Computed values

- amorphous InGaZnO4 with a low mass density of 4.75 g cm⁻³, Ga atom (bonded to 4 O; 3.19 Å from the defect) at an O vacancy holding two H (charge 0; as two H on metals; the missing O was bonded to 2 In and 1 Ga; nearest metals Ga at 1.7 Å, In at 2.0 Å, In at 2.4 Å, Ga at 3.3 Å and Zn at 3.8 Å): HSE06 on r2SCAN geometries (remark: such values missed their lab check; a learned potential made the glass) ⁷¹Ga quadrupolar coupling constant C_Q 11.8 MHz
- the gas-phase protolysis Al(CH3CH(CH3)O)(CH3)2 + HCl → Al(CH3CH(CH3)O)(CH3)Cl + CH4: ωB97M-V//ωB97X-D3(BJ) Eckart tunneling coefficient of the highest-lying transition state at 100 °C 1.3, Eckart tunneling coefficient of the highest-lying transition state at 200 °C 1.2, Eckart tunneling coefficient of the highest-lying transition state at 300 °C 1.1, Eckart tunneling coefficient of the highest-lying transition state at 400 °C 1.1
- α-quartz O2Si, interstitial N atom (N_i), charge 0, C1 symmetry, local vibrational mode: the only one, mainly a stretch of O-N: r²SCAN (remark: may lie within the host's longitudinal optical band) KE(defect N)/KE(mode) 0.53, normalized kinetic energy distribution (KED) weight in the mode for a neighboring O atom 1.32 Å away from the defect's N 0.46, angle of the mode eigenvector to the crystallographic c axis at the defect's nitrogen atom 74 degrees
- wurtzite GaN with 20.8% B on the cation sublattice, stress-free, Ga38B10N48 SQS supercell, one configuration: GGA-PBEsol (remark: not checked against measurements; functionals disagree widely) kt2 (electromechanical coupling) 0.1 %